Calculated properties

Q: What does OFR2 give for Hf₃TiNb₂CoSb₂ in Amm2, no. 38?
A: The ΔE_f is -0.38 eV atom⁻¹.